DFT results

Calculations on RbCaCO3F (space group P-6m2) with GAM yield a ⟨ε∞⟩ of 2.430, a mean long-wavelength refractive index of 1.559 and a ne − no of -0.122. With r2SCAN, we obtain for HoTl3(111) (space group Pm-3m) (5.4 Å thick layer) (remark: doubtful) a DOS near EF (about ±0.2 eV) of 1.216 states/eV per atom and a degree of spin polarisation around EF of -42.66 %. With PBEsol, we obtain for Am4As3P (space group Pm-3m) an incompressibility of 77 GPa. Calculations on RbK4F5 (space group C2/m) with HISS yield a calculated Eg (direct) of 9.093 eV. With r2SCAN, we obtain for a vanadium dopant on a hafnium site in HfZr2SnSe8 (space group P-3m1) (sublattice concentration 1/4) (remark: doubtful) a net spin magnetic moment per cell of 1.031 Bohr magnetons. Calculations on a fluorine dopant on an oxygen site (next to 2 Cd, 2 Mg and 2 Zn) in MgCdZn2O4 (space group Cmmm) (sublattice concentration 1/16) with SevenNet-l3i5 (machine-learned potential) yield a substitutional energy of -0.42 eV. Calculations on a neutral platinum vacancy (10-fold site) in LaPt3Sn (space group P4mm) (30-atom cell, chemical potentials of the pure elements) with r2SCAN yield a defect formation enthalpy ΔHf of 1.56 eV. Calculations on V2Rh3(110) (space group Immm) (6.5 Å thick layer) with r2SCAN yield a WF of 4.84 eV.